Computed values

Within r²SCAN+rVV10, c-BN(110)/tetragonal Cu₂ZnGeS₄(001) is found to have a work of separation of 0.55 J m-2, a smallest cross-interface atomic separation of 2.07 Å and an interface dipole (ID) of -0.81 eV. a FeNi$_{3}$(111)/Al$_{5}$C$_{3}$N(0001) junction was studied in r²SCAN+rVV10 (remark: this method failed a lab check: work of separation), where its work of separation equals 1.82 J m-2. Co(0001) on LiYF4(101) (scheelite structure) was studied in r²SCAN+rVV10 (remark: this method failed a lab check: a work of adhesion's change between two substrates), where its work of separation equals 0.51 J m-2, its W$_{adh}$ (upper limit 2 × metal surface energy) equals 0.51 J m-2 and its contact angle equals 143 deg. Fd-3m HfMo2(110) on P21/c MoO2(10-1) was studied in r²SCAN+rVV10, where its work of separation equals 3.57 J m-2, its smallest cross-interface atomic separation equals 2.06 Å and its ΔΦ (film relative to the substrate) equals -0.70 eV.